Relaxed structures from a DFT study of Ga on Al's site next to a vacancy of O in Al2O3 (R-3c)

They can include metastable forms and reference structures, such as a clean host or a free molecule. Learned potentials proposed many of the starting structures, and made any amorphous part.

A periodic cell (Al75GaO113, charge +2), relaxed in HSE06:
189
Lattice="4.7529 10.9763 -4.3267 7.1293 -9.6043 -4.3267 -11.8822 -1.372 -4.3267" pbc="T T T"
O -0.727 -1.484 -11.887
O 1.649 0.115 -11.9
O -0.915 1.373 -11.9
Al 0 0.001 -11.055
Al 0 -2.741 -10.565
Al -2.383 1.371 -10.579
Al 2.383 1.371 -10.582
O 5.487 1.26 -9.751
O -1.662 5.384 -9.755
O -1.645 -5.377 -9.737
O -3.831 -4.12 -9.74
O 0.923 -4.11 -9.726
O -1.648 -2.855 -9.733
O 3.101 -2.851 -9.732
O -4.026 -1.258 -9.736
O 5.481 -1.261 -9.74
O 0.732 -1.247 -9.718
O -1.451 0.015 -9.718
O 3.293 0.006 -9.724
O -4.028 1.258 -9.731
O 0.732 1.263 -9.728
O 3.098 2.849 -9.715
O -1.654 2.854 -9.739
O -3.839 4.111 -9.739
O 0.926 4.114 -9.736
Al -0.005 2.747 -8.969
Al -4.755 -5.487 -8.901
Al 0.002 -5.483 -8.89
Al -2.375 -1.374 -8.9
Al 2.383 -1.375 -8.901
Al 7.133 -1.373 -8.891
Al -4.754 2.739 -8.888
Al 4.774 2.748 -8.914
Al -2.38 6.868 -8.902
Al -4.75 -8.23 -8.41
Al -2.378 -4.119 -8.415
Al 2.368 -4.107 -8.409
Al -4.742 0 -8.41
Al -0.008 0.007 -8.407
Al 4.782 -0.019 -8.442
Al 9.506 -0.006 -8.393
Al -2.41 4.14 -8.445
Al 2.381 4.124 -8.414
Al -4.758 8.231 -8.404
O -0.92 -9.602 -7.574
O -3.101 -8.344 -7.573
O -5.481 -6.751 -7.578
O -0.726 -6.753 -7.571
O -3.3 -5.49 -7.575
O 1.455 -5.481 -7.568
O -5.484 -4.227 -7.58
O -0.731 -4.23 -7.569
O 4.018 -4.217 -7.572
O -3.098 -2.634 -7.572
O 1.639 -2.606 -7.563
O 6.392 -2.629 -7.576
O -5.652 -1.385 -7.577
O -0.921 -1.366 -7.565
O 8.582 -1.379 -7.569
O 3.814 -1.346 -7.566
O -3.095 -0.111 -7.567
O 6.409 -0.114 -7.576
O -5.458 1.488 -7.562
O 4.095 1.482 -7.604
O 8.784 1.483 -7.566
O 6.221 2.75 -7.571
O -3.281 2.755 -7.57
O -5.483 4 -7.568
O 4.02 3.985 -7.559
O 8.783 4.005 -7.576
O -0.743 4.086 -7.64
O -7.858 5.59 -7.565
O -3.115 5.613 -7.579
O 1.64 5.593 -7.572
O -5.679 6.861 -7.565
O -0.935 6.888 -7.581
O -3.111 8.133 -7.578
O 1.613 -0.05 -7.506
O -0.707 1.511 -7.515
O 1.425 2.723 -7.517
Al 2.515 1.387 -6.855
Al -7.132 -6.855 -6.749
Al -2.374 -6.857 -6.736
Al 2.379 -6.853 -6.729
Al -4.746 -2.753 -6.739
Al -0.016 -2.748 -6.734
Al 4.743 -2.734 -6.734
Al 9.505 -2.746 -6.731
Al -7.087 1.403 -6.697
Al -2.391 1.367 -6.731
Al 7.136 1.369 -6.734
Al -4.759 5.49 -6.73
Al 4.754 5.472 -6.72
Al -0.005 5.57 -6.743
Al -2.368 9.609 -6.743
Al -0.143 2.952 -6.409
Al 2.38 -9.596 -6.25
Al -4.759 -5.484 -6.26
Al -0.001 -5.49 -6.251
Al -2.384 -1.388 -6.263
Al 7.134 -1.374 -6.253
Al 4.782 2.753 -6.257
Al -2.392 6.868 -6.257
Al 4.749 -5.479 -6.246
Al -7.101 -1.372 -6.23
Al 2.352 -1.372 -6.244
Al -9.504 2.757 -6.242
Al -4.738 2.758 -6.247
Al 7.121 6.849 -6.248
Al 2.385 6.852 -6.243
O 3.014 2.6 -5.453
O 3.107 -8.117 -5.409
O 0.923 -6.855 -5.41
O 5.676 -6.872 -5.426
O -1.65 -5.604 -5.405
O 3.106 -5.598 -5.41
O 7.856 -5.607 -5.418
O -8.782 -4.004 -5.415
O -4.031 -4.007 -5.412
O 0.729 -4.002 -5.406
O 5.475 -4 -5.411
O -6.206 -2.743 -5.414
O -1.455 -2.749 -5.397
O 3.287 -2.731 -5.408
O -8.785 -1.474 -5.438
O -4.018 -1.482 -5.408
O 0.704 -1.466 -5.39
O 5.473 -1.48 -5.421
O -6.386 0.119 -5.391
O -1.627 0.102 -5.402
O 3.035 0.156 -5.425
O -8.588 1.367 -5.428
O -3.808 1.377 -5.406
O 5.662 1.372 -5.411
O -6.393 2.639 -5.405
O -1.622 2.644 -5.414
O -4.021 4.234 -5.408
O 0.702 4.212 -5.426
O 5.471 4.216 -5.396
O -1.458 5.494 -5.421
O 3.29 5.472 -5.407
O 0.727 6.743 -5.409
O 5.473 6.738 -5.405
O 3.094 8.332 -5.386
O 0.919 9.605 -5.404
Al 4.747 -8.231 -4.561
Al -2.393 -4.123 -4.569
Al 2.386 -4.12 -4.568
Al -9.497 0.004 -4.562
Al -4.742 0 -4.56
Al 4.788 -0.015 -4.569
Al -2.386 4.137 -4.556
Al 2.353 4.121 -4.583
Al 4.748 8.215 -4.552
Al -0.161 -0.221 -4.407
Al 2.382 -6.857 -4.086
Al -0.001 -2.833 -4.072
Al -4.752 -2.732 -4.096
Al 4.751 -2.746 -4.091
Al -7.117 1.372 -4.074
Al -2.391 1.384 -4.085
Al -0.015 5.494 -4.081
Al 4.745 5.479 -4.077
Ga 2.482 1.35 -3.915
O 3.825 -4.113 -3.252
O 4.014 -1.241 -3.266
O 1.391 -0.045 -3.276
O -0.7 1.234 -3.306
O 1.584 2.857 -3.293
O 3.815 4.084 -3.257
O 1.642 5.364 -3.253
O 1.644 -5.382 -3.243
O -0.932 -4.152 -3.236
O -3.112 -2.871 -3.239
O 1.642 -2.867 -3.242
O -0.755 -1.355 -3.176
O -5.471 -1.255 -3.248
O -3.28 -0.003 -3.243
O -5.466 1.267 -3.245
O 4.148 1.262 -3.212
O -3.098 2.862 -3.25
O -0.931 4.119 -3.248
Al -2.414 -1.398 -2.37
Al 2.386 -1.405 -2.392
Al -0.029 2.746 -2.397
Al -0.005 -0.013 -1.839
O 0.924 -1.381 -1.07
O -1.653 -0.112 -1.075
O 0.734 1.482 -1.096

A periodic cell (Al75GaO113), relaxed in HSE06:
189
Lattice="4.7529 10.9763 -4.3267 7.1293 -9.6043 -4.3267 -11.8822 -1.372 -4.3267" pbc="T T T"
O -0.725 -1.491 -11.893
O 1.647 0.108 -11.897
O -0.916 1.37 -11.896
Al -0.002 -0.001 -11.056
Al 0.002 -2.745 -10.575
Al -2.38 1.372 -10.58
Al 2.376 1.368 -10.577
O -1.668 -5.379 -9.739
O -3.833 -4.114 -9.734
O 0.928 -4.138 -9.708
O -1.642 -2.866 -9.723
O 3.103 -2.85 -9.745
O -4.026 -1.264 -9.728
O 0.732 -1.268 -9.731
O 5.481 -1.255 -9.736
O -1.45 -0.003 -9.729
O 3.298 0.003 -9.735
O -4.026 1.258 -9.731
O 0.73 1.255 -9.734
O 5.475 1.27 -9.739
O -1.65 2.853 -9.733
O 3.093 2.861 -9.738
O -3.832 4.117 -9.731
O 0.909 4.111 -9.735
O -1.651 5.377 -9.735
Al -4.758 -5.49 -8.898
Al -0.052 -5.493 -8.925
Al -2.377 -1.372 -8.893
Al 2.381 -1.36 -8.893
Al 7.133 -1.358 -8.9
Al -4.752 2.743 -8.905
Al -0.006 2.737 -8.895
Al 4.746 2.746 -8.887
Al -2.377 6.861 -8.898
Al 2.41 -4.085 -8.453
Al -4.76 -8.234 -8.417
Al -2.385 -4.116 -8.412
Al -4.752 -0.002 -8.417
Al -0.002 -0.006 -8.413
Al 4.757 0.006 -8.415
Al 9.505 0.005 -8.411
Al -2.374 4.115 -8.419
Al 2.361 4.114 -8.402
Al -4.751 8.232 -8.412
O -0.929 -9.605 -7.573
O -3.107 -8.345 -7.576
O -5.48 -6.746 -7.573
O -0.71 -6.733 -7.568
O -3.293 -5.489 -7.57
O -0.684 -4.264 -7.569
O -5.478 -4.227 -7.573
O 4.03 -4.22 -7.582
O 1.655 -2.65 -7.573
O -3.098 -2.639 -7.566
O 6.403 -2.626 -7.572
O -5.674 -1.372 -7.571
O -0.916 -1.384 -7.57
O 3.832 -1.373 -7.574
O 8.587 -1.37 -7.57
O -3.102 -0.115 -7.57
O 1.647 -0.121 -7.569
O 6.403 -0.106 -7.572
O -5.482 1.486 -7.57
O -0.727 1.478 -7.574
O 4.017 1.481 -7.572
O -3.297 2.743 -7.574
O 1.451 2.738 -7.571
O 6.195 2.75 -7.57
O -5.481 4.004 -7.571
O -0.728 4.004 -7.573
O 4.003 4.005 -7.559
O 8.781 4.007 -7.567
O -7.853 5.595 -7.56
O -3.1 5.601 -7.575
O 1.64 5.603 -7.565
O -5.673 6.854 -7.564
O -0.922 6.865 -7.572
O -3.102 8.125 -7.571
O 8.794 1.469 -7.541
Ga 2.196 -6.515 -7.11
Al -4.743 5.484 -6.751
Al -7.137 -6.866 -6.738
Al -2.398 -6.871 -6.726
Al 0.011 -2.751 -6.727
Al -4.755 -2.743 -6.727
Al 4.758 -2.745 -6.726
Al 9.5 -2.741 -6.735
Al -7.131 1.366 -6.737
Al -2.373 1.371 -6.73
Al 2.377 1.368 -6.728
Al 7.129 1.385 -6.74
Al -0.004 5.49 -6.729
Al 4.762 5.483 -6.739
Al -2.362 9.615 -6.73
Al -7.132 -1.373 -6.253
Al 7.128 -1.366 -6.252
Al -9.516 2.737 -6.26
Al -4.748 2.742 -6.265
Al 0.004 2.743 -6.254
Al 4.755 2.745 -6.253
Al -2.37 6.87 -6.257
Al 7.128 6.853 -6.254
Al 2.388 -9.518 -6.234
Al -4.761 -5.487 -6.249
Al -0.076 -5.5 -6.169
Al 4.74 -5.505 -6.241
Al -2.374 -1.374 -6.248
Al 2.383 -1.374 -6.245
Al 2.377 6.861 -6.243
O 5.682 -6.863 -5.408
O 0.861 -6.832 -5.371
O -1.697 -5.595 -5.395
O 3.116 -5.563 -5.397
O 7.858 -5.599 -5.409
O -8.782 -4.005 -5.406
O -4.035 -4.002 -5.406
O 0.731 -4.02 -5.426
O 5.48 -4.005 -5.412
O -1.454 -2.756 -5.412
O -6.212 -2.742 -5.41
O 3.298 -2.739 -5.405
O -8.78 -1.483 -5.409
O -4.024 -1.482 -5.409
O 0.728 -1.493 -5.409
O 5.481 -1.482 -5.408
O -6.407 0.116 -5.419
O -1.648 0.108 -5.409
O 3.104 0.11 -5.408
O -8.584 1.378 -5.405
O -3.832 1.378 -5.409
O 0.922 1.368 -5.41
O 5.673 1.372 -5.407
O -1.639 2.629 -5.42
O 3.104 2.63 -5.406
O -6.394 2.65 -5.393
O -4.014 4.23 -5.414
O 0.729 4.229 -5.411
O 5.478 4.229 -5.405
O -1.452 5.495 -5.413
O 3.298 5.49 -5.404
O 5.48 6.749 -5.406
O 0.728 6.754 -5.406
O 3.104 8.341 -5.404
O 0.921 9.615 -5.412
O 3.125 -8.156 -5.332
Al 4.746 -8.235 -4.56
Al -2.399 -4.104 -4.551
Al 2.379 -4.117 -4.558
Al -9.511 -0.003 -4.568
Al -4.756 0.003 -4.561
Al -0.001 -0.002 -4.565
Al 4.754 0 -4.568
Al -2.348 4.114 -4.57
Al 2.376 4.115 -4.573
Al 4.751 8.232 -4.567
Al 2.385 -6.873 -4.186
Al -4.761 -2.732 -4.082
Al -0.007 -2.742 -4.08
Al 4.753 -2.744 -4.086
Al -7.139 1.358 -4.09
Al -2.376 1.371 -4.084
Al 2.374 1.37 -4.088
Al 0.005 5.498 -4.085
Al 4.751 5.486 -4.092
O -5.481 -1.249 -3.252
O -5.5 1.26 -3.264
O -3.056 2.876 -3.271
O 1.654 -5.377 -3.249
O -0.923 -4.119 -3.248
O 3.835 -4.105 -3.234
O -3.108 -2.852 -3.244
O 1.643 -2.855 -3.248
O -0.735 -1.261 -3.245
O 4.024 -1.259 -3.244
O -3.298 0.013 -3.245
O 1.454 -0.004 -3.246
O -0.725 1.259 -3.247
O 4.021 1.259 -3.246
O 1.649 2.855 -3.245
O -0.907 4.126 -3.247
O 3.834 4.116 -3.24
O 1.652 5.378 -3.247
Al -2.391 -1.362 -2.396
Al 2.375 -1.375 -2.403
Al -0.005 2.745 -2.405
Al -0.002 -0.002 -1.921
O 0.921 -1.374 -1.079
O -1.641 -0.116 -1.074
O 0.73 1.483 -1.084

A periodic cell (Al75GaO113, charge -1, net moment 1 μB), relaxed in HSE06:
189
Lattice="4.7529 10.9763 -4.3267 7.1293 -9.6043 -4.3267 -11.8822 -1.372 -4.3267" pbc="T T T"
O -0.744 -1.455 -11.916
O 1.655 0.123 -11.902
O -0.914 1.375 -11.895
Al 0.007 0.013 -11.053
Al -0.042 -2.696 -10.642
Al -2.381 1.374 -10.564
Al 2.385 1.361 -10.565
O 0.773 -4.098 -9.983
O -1.685 -5.364 -9.751
O -1.682 -2.838 -9.758
O 3.122 -2.801 -9.85
O -3.849 -4.112 -9.738
O -4.038 -1.26 -9.737
O 0.712 -1.252 -9.744
O 5.485 -1.261 -9.747
O -1.46 0.008 -9.733
O 3.293 -0.013 -9.732
O -4.034 1.259 -9.73
O 0.73 1.269 -9.737
O 5.479 1.255 -9.733
O -1.646 2.857 -9.73
O 3.109 2.857 -9.735
O -3.828 4.114 -9.739
O 0.924 4.116 -9.734
O -1.644 5.377 -9.735
Al -0.009 -5.372 -9.009
Al -4.752 -5.489 -8.89
Al 2.371 -1.502 -8.902
Al -2.383 -1.363 -8.898
Al 7.116 -1.377 -8.896
Al -0.003 2.744 -8.889
Al 4.753 2.73 -8.881
Al -4.759 2.754 -8.885
Al -2.384 6.858 -8.892
Al -4.744 -8.232 -8.411
Al -2.396 -4.103 -8.423
Al -4.76 0.004 -8.411
Al 0.017 -0.008 -8.415
Al 4.725 -0.021 -8.422
Al 9.494 0 -8.423
Al -2.388 4.123 -8.4
Al 2.374 4.113 -8.409
Al -4.751 8.234 -8.416
Ga 2.133 -4.678 -7.904
O -7.928 5.626 -7.66
O -0.912 -9.587 -7.571
O -3.093 -8.333 -7.572
O -5.477 -6.751 -7.566
O -0.676 -6.712 -7.557
O -3.295 -5.489 -7.573
O -5.478 -4.228 -7.568
O -0.761 -4.212 -7.568
O -3.116 -2.626 -7.574
O 6.389 -2.639 -7.573
O -5.677 -1.37 -7.57
O -0.934 -1.365 -7.574
O 3.83 -1.393 -7.573
O 8.563 -1.367 -7.581
O -3.11 -0.111 -7.572
O 1.645 -0.107 -7.565
O 6.385 -0.115 -7.573
O -5.486 1.48 -7.568
O -0.724 1.48 -7.572
O 4.022 1.479 -7.57
O 8.776 1.478 -7.567
O -3.292 2.73 -7.583
O 1.456 2.744 -7.571
O 6.207 2.737 -7.557
O -5.469 3.999 -7.589
O -0.728 4.003 -7.57
O 4.021 3.999 -7.567
O -3.108 5.599 -7.581
O 1.646 5.6 -7.574
O -5.693 6.887 -7.628
O -0.916 6.858 -7.576
O -3.083 8.145 -7.62
O 4.045 -4.282 -7.526
O 1.627 -2.607 -7.532
O 8.786 3.989 -7.545
Al 9.488 -2.737 -6.751
Al -7.125 -6.86 -6.719
Al -2.366 -6.856 -6.731
Al 2.433 -6.92 -6.659
Al 4.731 -2.765 -6.738
Al -4.758 -2.742 -6.729
Al -0.005 -2.739 -6.749
Al -7.13 1.38 -6.725
Al -2.376 1.373 -6.731
Al 2.371 1.361 -6.734
Al 7.124 1.363 -6.726
Al -0.006 5.487 -6.728
Al 4.749 5.485 -6.724
Al -2.384 9.6 -6.734
Al -4.78 5.521 -6.615
Al -2.377 -1.372 -6.254
Al 2.361 -1.385 -6.265
Al 7.11 -1.374 -6.254
Al -9.512 2.748 -6.256
Al -4.751 2.747 -6.257
Al -2.391 6.857 -6.264
Al 2.373 6.86 -6.252
Al 2.371 -9.627 -6.249
Al -4.752 -5.489 -6.248
Al -0.013 -5.516 -6.239
Al 4.781 -5.5 -6.232
Al -7.129 -1.367 -6.248
Al -0.004 2.743 -6.247
Al 4.749 2.742 -6.243
Al 7.132 6.861 -6.238
O 3.108 -8.149 -5.383
O 0.925 -6.869 -5.371
O 5.693 -6.871 -5.392
O -1.652 -5.604 -5.403
O 7.861 -5.599 -5.405
O -8.777 -3.997 -5.424
O -4.021 -4.006 -5.411
O 0.745 -4.036 -5.429
O 5.491 -4.006 -5.394
O 3.297 -2.757 -5.401
O -6.203 -2.746 -5.417
O -1.453 -2.748 -5.41
O -8.777 -1.473 -5.416
O -4.024 -1.485 -5.409
O 0.719 -1.489 -5.39
O 5.473 -1.487 -5.406
O -6.399 0.119 -5.406
O -1.644 0.108 -5.409
O 3.101 0.105 -5.41
O -8.58 1.39 -5.402
O -3.829 1.362 -5.409
O 0.921 1.374 -5.406
O 5.666 1.369 -5.404
O -6.399 2.649 -5.398
O -1.647 2.631 -5.407
O 3.103 2.63 -5.406
O -4.024 4.175 -5.413
O 0.73 4.225 -5.413
O 5.475 4.225 -5.408
O -1.455 5.485 -5.406
O 3.293 5.482 -5.425
O 0.726 6.747 -5.41
O 5.477 6.747 -5.424
O 3.1 8.356 -5.432
O 0.918 9.598 -5.409
O 3.173 -5.625 -5.305
Al 4.765 -8.238 -4.551
Al -2.377 -4.115 -4.566
Al -9.491 0.007 -4.562
Al -4.749 -0.001 -4.565
Al 0.006 -0.002 -4.566
Al 4.746 -0.005 -4.567
Al -2.408 4.128 -4.564
Al 2.378 4.121 -4.571
Al 4.758 8.238 -4.592
Al 2.389 -4.129 -4.545
Al -4.756 -2.748 -4.089
Al 0.001 -2.741 -4.093
Al 4.755 -2.746 -4.088
Al -7.109 1.407 -4.082
Al -2.363 1.364 -4.091
Al 2.379 1.372 -4.091
Al -0.011 5.48 -4.089
Al 4.761 5.509 -4.076
Al 2.382 -6.862 -4.046
O -0.919 -4.118 -3.256
O -3.105 -2.858 -3.251
O 1.647 -2.861 -3.251
O 1.462 0.001 -3.251
O 1.638 5.374 -3.253
O 1.649 -5.379 -3.229
O 3.838 -4.108 -3.224
O -5.478 -1.266 -3.246
O -0.728 -1.26 -3.248
O 4.026 -1.258 -3.248
O -3.292 -0.009 -3.246
O -5.469 1.245 -3.232
O -0.713 1.253 -3.245
O 4.024 1.266 -3.243
O -3.044 2.81 -3.208
O 1.656 2.855 -3.244
O -0.901 4.109 -3.238
O 3.832 4.128 -3.242
Al -2.373 -1.374 -2.409
Al 2.377 -1.371 -2.408
Al 0.008 2.74 -2.404
Al 0.002 0.006 -1.927
O 0.919 -1.361 -1.105
O -1.65 -0.107 -1.085
O 0.74 1.486 -1.081

A periodic cell (Al75GaO113, charge +2), relaxed in DD-r2SCAN (32.2% exact exchange):
189
Lattice="4.7188 10.8976 -4.2966 7.0782 -9.5354 -4.2966 -11.797 -1.3622 -4.2966" pbc="T T T"
O -0.721 -1.473 -11.804
O 1.637 0.113 -11.817
O -0.907 1.362 -11.816
Al 0.001 0 -10.977
Al 0.001 -2.722 -10.492
Al -2.366 1.361 -10.505
Al 2.366 1.361 -10.509
O -1.632 -5.34 -9.669
O -3.804 -4.091 -9.671
O 0.916 -4.081 -9.658
O -1.635 -2.834 -9.665
O 3.08 -2.831 -9.663
O -3.996 -1.25 -9.667
O 5.443 -1.253 -9.671
O 3.269 0.006 -9.656
O -3.998 1.25 -9.663
O 0.728 1.255 -9.659
O 5.448 1.251 -9.682
O -1.641 2.833 -9.671
O -3.812 4.081 -9.671
O 0.919 4.084 -9.667
O -1.649 5.345 -9.686
O 0.727 -1.239 -9.65
O -1.441 0.015 -9.65
O 3.076 2.827 -9.646
Al -0.005 2.727 -8.904
Al -4.72 -5.449 -8.837
Al 0.003 -5.444 -8.826
Al -2.358 -1.365 -8.836
Al 2.366 -1.366 -8.837
Al 7.083 -1.364 -8.828
Al -4.719 2.719 -8.825
Al 4.741 2.728 -8.85
Al -2.362 6.818 -8.839
Al -4.715 -8.172 -8.352
Al -2.36 -4.09 -8.357
Al 2.351 -4.078 -8.35
Al -4.708 -0.001 -8.352
Al 4.748 -0.019 -8.383
Al -2.391 4.11 -8.386
Al 2.365 4.094 -8.355
Al -0.007 0.006 -8.349
Al 9.439 -0.006 -8.335
Al -4.723 8.171 -8.346
O -0.736 4.056 -7.585
O -0.912 -9.533 -7.521
O -3.079 -8.284 -7.519
O -5.441 -6.704 -7.524
O -0.72 -6.706 -7.517
O -3.275 -5.452 -7.521
O 1.446 -5.442 -7.515
O -5.444 -4.197 -7.526
O -0.726 -4.2 -7.515
O 3.989 -4.187 -7.518
O -3.075 -2.617 -7.519
O 1.627 -2.588 -7.51
O 6.347 -2.611 -7.522
O -5.61 -1.375 -7.524
O -0.913 -1.357 -7.511
O 8.522 -1.369 -7.516
O 3.788 -1.337 -7.512
O -3.072 -0.11 -7.514
O 1.602 -0.051 -7.455
O 6.364 -0.112 -7.523
O -5.418 1.476 -7.508
O -0.701 1.499 -7.463
O 4.066 1.47 -7.549
O 8.721 1.472 -7.513
O -3.256 2.734 -7.516
O 1.416 2.702 -7.463
O 6.177 2.73 -7.517
O -5.443 3.972 -7.515
O 3.991 3.956 -7.505
O 8.72 3.977 -7.522
O -7.801 5.549 -7.512
O -3.092 5.572 -7.526
O 1.629 5.552 -7.518
O -5.637 6.811 -7.512
O -0.926 6.838 -7.528
O -3.088 8.075 -7.524
Al 2.498 1.375 -6.806
Al -7.08 -6.806 -6.7
Al -2.357 -6.808 -6.688
Al 2.363 -6.805 -6.681
Al -4.711 -2.734 -6.69
Al -0.014 -2.729 -6.686
Al 4.709 -2.715 -6.685
Al 9.438 -2.727 -6.683
Al -2.373 1.357 -6.683
Al 7.085 1.359 -6.686
Al 4.721 5.433 -6.672
Al -4.724 5.45 -6.682
Al -0.004 5.529 -6.695
Al -2.35 9.54 -6.695
Al -7.035 1.392 -6.649
Al -0.14 2.929 -6.363
Al 2.364 -9.528 -6.207
Al 0 -5.451 -6.208
Al -4.724 -5.446 -6.216
Al 4.715 -5.441 -6.203
Al -7.049 -1.363 -6.187
Al -2.366 -1.378 -6.22
Al 2.336 -1.363 -6.2
Al 7.083 -1.365 -6.209
Al -9.435 2.736 -6.198
Al -4.704 2.737 -6.203
Al 4.748 2.732 -6.213
Al -2.374 6.818 -6.213
Al 2.368 6.803 -6.199
Al 7.071 6.8 -6.205
O 3.086 -8.06 -5.37
O 0.917 -6.807 -5.371
O 5.635 -6.823 -5.387
O -1.637 -5.564 -5.366
O 3.085 -5.558 -5.371
O 7.801 -5.567 -5.379
O -8.718 -3.976 -5.376
O -4 -3.979 -5.374
O 0.725 -3.974 -5.368
O 5.437 -3.972 -5.372
O -6.162 -2.724 -5.375
O -1.445 -2.73 -5.359
O 3.263 -2.712 -5.37
O -8.722 -1.463 -5.4
O -3.988 -1.472 -5.369
O 0.7 -1.455 -5.352
O 5.435 -1.469 -5.382
O -6.339 0.117 -5.353
O -1.614 0.101 -5.364
O 3.012 0.154 -5.384
O -8.526 1.357 -5.389
O -3.781 1.367 -5.367
O 5.621 1.361 -5.372
O -6.346 2.62 -5.367
O -1.609 2.625 -5.375
O 2.993 2.58 -5.413
O -3.991 4.203 -5.369
O 0.698 4.181 -5.387
O 5.433 4.185 -5.358
O 3.266 5.432 -5.368
O -1.447 5.453 -5.383
O 0.723 6.695 -5.37
O 5.435 6.69 -5.367
O 0.912 9.536 -5.365
O 3.073 8.271 -5.348
Al 4.714 -8.172 -4.528
Al -2.375 -4.094 -4.535
Al 2.369 -4.09 -4.535
Al -9.429 0.003 -4.528
Al -4.707 0 -4.527
Al 4.754 -0.016 -4.536
Al -2.368 4.107 -4.523
Al 2.337 4.091 -4.549
Al 4.715 8.156 -4.52
Al -0.157 -0.218 -4.376
Al 2.366 -6.809 -4.058
Al -4.717 -2.713 -4.067
Al 4.718 -2.727 -4.062
Al -2.373 1.374 -4.056
Al -0.014 5.454 -4.052
Al -0.001 -2.812 -4.044
Al -7.065 1.362 -4.045
Al 4.712 5.439 -4.049
Ga 2.466 1.341 -3.89
O 1.384 -0.042 -3.254
O -0.695 1.225 -3.282
O 1.574 2.833 -3.269
O 1.633 -5.344 -3.22
O -0.924 -4.122 -3.213
O 3.799 -4.084 -3.228
O -3.09 -2.85 -3.215
O 1.63 -2.846 -3.218
O -0.748 -1.344 -3.155
O -5.431 -1.247 -3.225
O 3.985 -1.233 -3.243
O -3.255 -0.003 -3.22
O -5.427 1.258 -3.221
O 4.117 1.254 -3.189
O -3.076 2.84 -3.226
O -0.922 4.089 -3.225
O 3.789 4.054 -3.234
O 1.631 5.325 -3.23
Al -2.396 -1.388 -2.352
Al 2.369 -1.394 -2.374
Al -0.027 2.726 -2.379
Al -0.004 -0.014 -1.828
O 0.918 -1.371 -1.063
O -1.64 -0.111 -1.067
O 0.73 1.47 -1.087
